First-principles data

r²SCAN gives NiInSn (F-43m) an elastic constant C11 of 164 GPa, an elastic constant C12 of 62.5 GPa and an elastic constant C44 of 43.1 GPa.
r²SCAN gives monoclinic Zr₃Co₂Ge₄ (C2/m, #12) an elastic constant C44 of 71.8 GPa, an elastic constant C55 of 74.9 GPa, an elastic constant C66 of 98.5 GPa, an elastic constant C15 of 3.9 GPa, an elastic constant C25 of 11.7 GPa and an elastic constant C35 of -24.1 GPa.
r²SCAN gives monoclinic Ca₄Ni₄Ga (C2/m, #12) an elastic constant C11 of 73.0 GPa, an elastic constant C12 of 41.0 GPa, an elastic constant C13 of 39.2 GPa, an elastic constant C22 of 108 GPa, an elastic constant C23 of 42.1 GPa and an elastic constant C33 of 103 GPa.
r²SCAN+rVV10 gives tetragonal La₂BiSbTe₂ (P-4m2, #115) an elastic constant C11 of 107 GPa, an elastic constant C12 of 50.9 GPa, an elastic constant C13 of 32.0 GPa, an elastic constant C33 of 87.1 GPa, an elastic constant C44 of 23.2 GPa and an elastic constant C66 of 65.1 GPa.
r²SCAN gives trigonal BiPtAlO₆ (P-31c, #163) an elastic constant C11 of 315 GPa, an elastic constant C12 of 110 GPa, an elastic constant C13 of 108 GPa, an elastic constant C33 of 193 GPa, an elastic constant C44 of 121 GPa and an elastic constant C15 of 3.9 GPa.
r²SCAN predicts that monoclinic La₃Fe₂ (C2/m, #12) has an elastic constant C44 of 14.8 GPa, an elastic constant C55 of 11.2 GPa, an elastic constant C66 of 12.9 GPa, an elastic constant C15 of 0.7 GPa, an elastic constant C25 of 1.5 GPa and an elastic constant C35 of -1.2 GPa.
r²SCAN predicts that NaPb2IO6 (P21/c) has an elastic constant C46 of -3.5 GPa.
r²SCAN predicts that tetragonal Nb₂CrB₂ (P4/mbm, #127) has an elastic constant C11 of 523 GPa, an elastic constant C12 of 132 GPa, an elastic constant C13 of 152 GPa, an elastic constant C33 of 493 GPa, an elastic constant C44 of 229 GPa and an elastic constant C66 of 186 GPa.
r²SCAN predicts that Cu2ZnSnS4 (I-4) has an elastic constant C16 of -0.3 GPa.
r²SCAN predicts that monoclinic Y₄AsPSe₂ (P2/m, #10) has an elastic constant C44 of 69.6 GPa, an elastic constant C55 of 68.6 GPa, an elastic constant C66 of 56.2 GPa, an elastic constant C15 of -21.2 GPa, an elastic constant C25 of 21.7 GPa and an elastic constant C35 of 0.2 GPa.
r²SCAN predicts that trigonal BaPtWO₆ (P312, #149) has an elastic constant C11 of 187 GPa, an elastic constant C12 of 109 GPa, an elastic constant C13 of 64.3 GPa, an elastic constant C33 of 105 GPa, an elastic constant C44 of 33.5 GPa and an elastic constant C15 of -13.0 GPa.
r²SCAN gives orthorhombic Ba₂GeSi (Amm2, #38) an elastic constant C44 of 17.9 GPa, an elastic constant C55 of 10.3 GPa and an elastic constant C66 of 42.8 GPa.
r²SCAN gives orthorhombic LaAgAs₂ (Pbcm, #57) an elastic constant C44 of 41.0 GPa, an elastic constant C55 of 40.9 GPa and an elastic constant C66 of 40.1 GPa.
r²SCAN+U predicts that CrW3(PO4)6 (P1) has an elastic constant C24 of 14.5 GPa, an elastic constant C25 of 12.9 GPa, an elastic constant C26 of -2.8 GPa, an elastic constant C34 of -1.8 GPa, an elastic constant C35 of 5.9 GPa and an elastic constant C36 of -0.1 GPa.
r²SCAN+rVV10 predicts that rhombohedral Ca₂NiGe (R3m, #160) has an elastic constant C11 of 85.0 GPa, an elastic constant C12 of 30.4 GPa, an elastic constant C13 of 13.0 GPa, an elastic constant C33 of 38.7 GPa, an elastic constant C44 of 6.3 GPa and an elastic constant C14 of 2.8 GPa.
r²SCAN gives monoclinic Ag₂MgZr₂F₁₄ (C2/m, #12) an elastic constant C44 of 24.7 GPa, an elastic constant C55 of 59.7 GPa, an elastic constant C66 of 18.5 GPa, an elastic constant C15 of -63.4 GPa, an elastic constant C25 of 10.2 GPa and an elastic constant C35 of 8.1 GPa.